Computed values

- P4̅m2 InAlP₂ with Ge at 1.4×10²¹ cm⁻³ on 6.25% of P sites, ordered alloy, periodic array of neutral dopants, at the undoped r2SCAN lattice, no spin-orbit coupling: TASK on r2SCAN geometries (remark: not checked against measurements; its carriers are neither clearly free nor bound) total spin moment per impurity 0.90 Bohr magnetons, site-projected magnetic moment of Ge 0.19 Bohr magnetons, magnetic moment on the nearest neighbors of Ge 0.10 Bohr magnetons
- InAlP2 (P-4m2) with C on 6.25% of the In sites (6.8×10²⁰ cm⁻³), ordered alloy, periodic array of neutral dopants, at the undoped r2SCAN lattice, site symmetry m, no spin-orbit coupling: LAK on r2SCAN geometries (remark: not checked against measurements; another form is close in energy, and other methods may prefer it) total spin moment per impurity 1 Bohr magnetons, site-projected magnetic moment of C 0.37 Bohr magnetons, magnetic moment on the nearest neighbors of C 0.03 Bohr magnetons
- 2H-WS2 (P63/mmc) with F on 6.25% of the S sites (2.3×10²¹ cm⁻³), bulk layered crystal, periodic array of neutral dopants, at the undoped r2SCAN+rVV10 lattice, site symmetry m, no spin-orbit coupling: HSE06 on r2SCAN+rVV10 geometries (remark: not checked against measurements; another form is close in energy, and other methods may prefer it) total spin moment per impurity 1 Bohr magnetons, site-projected magnetic moment of F 0.05 Bohr magnetons, magnetic moment on the nearest neighbors of F 0.80 Bohr magnetons
- crystalline ZnSe (F-43m) containing 6.25 In_Zn impurities per hundred Zn sites (1.4×10²¹ cm⁻³), periodic array of neutral dopants, at the undoped r2SCAN lattice, no spin-orbit coupling: LAK on r2SCAN geometries (remark: not checked against measurements; its carriers are neither clearly free nor bound) total spin moment per impurity 0.95 Bohr magnetons, site-projected magnetic moment of In 0.26 Bohr magnetons, magnetic moment on the nearest neighbors of In 0.37 Bohr magnetons
- C-substituted cubic BN (F-43m) ([C] = 1.3×10²¹ cm⁻³, 1.56% of B sites), periodic array of neutral dopants, at the undoped r2SCAN lattice, site symmetry 3m, no spin-orbit coupling: LAK on r2SCAN geometries (remark: not checked against measurements) total spin moment per impurity 1 Bohr magnetons, site-projected magnetic moment of C 0.46 Bohr magnetons, magnetic moment on the nearest neighbors of C 0.13 Bohr magnetons
- MgZnO₂ in space group Pmc2₁ with 3.12% Nb substitution on the Mg sublattice, 6.6×10²⁰ cm⁻³, ordered alloy, periodic array of neutral dopants, at the undoped r2SCAN lattice, no spin-orbit coupling: r2SCAN (remark: not checked against measurements) total spin moment per impurity 2.01 Bohr magnetons, site-projected magnetic moment of Nb 1.48 Bohr magnetons, magnetic moment on the nearest neighbors of Nb 0.11 Bohr magnetons
- diamond (Fd-3m structure) in which indium substitutes for 1.56% of the carbon atoms (2.8×10²¹ impurities per cubic centimeter), periodic array of neutral dopants, at the undoped r2SCAN lattice, no spin-orbit coupling: r2SCAN (remark: not checked against measurements) total spin moment per impurity 0.98 Bohr magnetons, site-projected magnetic moment of In 0.17 Bohr magnetons, magnetic moment on the nearest neighbors of In 0.36 Bohr magnetons
- Be-doped 4H-SiC (P6₃mc, 3.0×10²¹ cm⁻³, 6.25% of Si sites substituted), periodic array of neutral dopants, site beside 4 C (hexagonal), at the undoped r2SCAN lattice, site symmetry 3m, no spin-orbit coupling: r2SCAN (remark: not checked against measurements; another form is close in energy, and other methods may prefer it; its carriers are neither clearly free nor bound) total spin moment per impurity 0.46 Bohr magnetons, site-projected magnetic moment of Be 0.03 Bohr magnetons, magnetic moment on the nearest neighbors of Be 0.24 Bohr magnetons
- SiGe (F-43m) with Mg on 1.56% of the Si sites (3.7×10²⁰ cm⁻³), ordered alloy, periodic array of neutral dopants, at the undoped r2SCAN lattice, no spin-orbit coupling: r2SCAN (remark: not checked against measurements; its carriers are neither clearly free nor bound) total spin moment per impurity 0.21 Bohr magnetons, site-projected magnetic moment of Mg 0.01 Bohr magnetons, magnetic moment on the nearest neighbors of Mg 0.05 Bohr magnetons
- C-doped AlN (P63mc, 2.78% of Al sites substituted, 1.3×10²¹ cm⁻³), periodic array of neutral dopants, at the undoped r2SCAN lattice, site symmetry m, no spin-orbit coupling: TASK on r2SCAN geometries (remark: not checked against measurements) total spin moment per impurity 1 Bohr magnetons, site-projected magnetic moment of C 0.49 Bohr magnetons, magnetic moment on the nearest neighbors of C -0.01 Bohr magnetons
- In2O3 (Ia-3) with Pb on 3.12% of the In sites (9.5×10²⁰ cm⁻³), periodic array of neutral dopants, site beside 6 O, at the undoped r2SCAN lattice, site symmetry 2, no spin-orbit coupling: HSE06 on r2SCAN geometries (remark: not checked against measurements; another form is close in energy, and other methods may prefer it; unreliable, as the coarse k-mesh may polarize the carriers falsely; its carriers are neither clearly free nor bound) total spin moment per impurity 1 Bohr magnetons, site-projected magnetic moment of Pb 0.27 Bohr magnetons, magnetic moment on the nearest neighbors of Pb 0.42 Bohr magnetons
- substitutionally Ta-doped HfS₂ (P-3m1, 11.1% of Hf sites, 1.7×10²¹ cm⁻³), bulk layered crystal, periodic array of neutral dopants, at the undoped r2SCAN+rVV10 lattice, no spin-orbit coupling: r2SCAN on r2SCAN+rVV10 geometries (remark: not checked against measurements) total spin moment per impurity 0.93 Bohr magnetons, site-projected magnetic moment of Ta 0.36 Bohr magnetons, magnetic moment on the nearest neighbors of Ta 0.01 Bohr magnetons
- α-Ga2O3 (R-3c) with Ta on 3.12% of the Ga sites (1.3×10²¹ cm⁻³), periodic array of neutral dopants, at the undoped r2SCAN lattice, site symmetry 1, no spin-orbit coupling: TASK on r2SCAN geometries (remark: not checked against measurements; another form is close in energy, and other methods may prefer it; dopant states pin the Fermi level, so the carrier count is an estimate) total spin moment per impurity 1.31 Bohr magnetons, site-projected magnetic moment of Ta 0.98 Bohr magnetons, magnetic moment on the nearest neighbors of Ta -0.06 Bohr magnetons
- ZnTe (F-43m) with In on 6.25% of the Zn sites (1.1×10²¹ cm⁻³), periodic array of neutral dopants, at the undoped r2SCAN+rVV10 lattice, no spin-orbit coupling: r2SCAN (remark: not checked against measurements; its carriers are neither clearly free nor bound) total spin moment per impurity 0.89 Bohr magnetons, site-projected magnetic moment of In 0.24 Bohr magnetons, magnetic moment on the nearest neighbors of In 0.38 Bohr magnetons
- tantalum-doped Ga₂O₃ in the α (R-3c) phase (Ta on 6.25% of Ga sites, 2.6×10²¹ Ta atoms per cm³), periodic array of neutral dopants, at the undoped r2SCAN lattice, no spin-orbit coupling: r2SCAN (remark: not checked against measurements; dopant states pin the Fermi level, so the carrier count is an estimate) total spin moment per impurity 1.69 Bohr magnetons, site-projected magnetic moment of Ta 1.18 Bohr magnetons, magnetic moment on the nearest neighbors of Ta 0.04 Bohr magnetons
- 3C polytype of SiC (F-43m) with cadmium substituting for 3.12% of the carbon at a dopant density of 1.5×10²¹ cm⁻³, periodic array of neutral dopants, at the undoped r2SCAN lattice, no spin-orbit coupling: HSE06 on r2SCAN geometries (remark: not checked against measurements) total spin moment per impurity 2 Bohr magnetons, site-projected magnetic moment of Cd 0.44 Bohr magnetons, magnetic moment on the nearest neighbors of Cd 0.46 Bohr magnetons